DFT results

## GaTe, sheet, +2.4% biaxial strain in its plane
LDA results
calculated bandgap: 1.34 eV